According to r2SCAN, the tetragonal F₂Mg (001) surface (13.7 Å thick film) (remark: doubtful: it includes the strain energy of another functional's geometry) has a surface energy per unit area of 1.2 J/m².